Calculated properties

When Rb₂ZnNiCl₆ (rubidium zinc nickel chloride) (P3̄m1, No. 164) is calculated with LDA (VWN)+U (remark: doubtful: it includes the strain energy of another functional's geometry), the ΔH_mix relative to RbNiCl₃ (P63/mmc) and RbZnCl₃ (P63/mmc) is -0.590 meV atom⁻¹.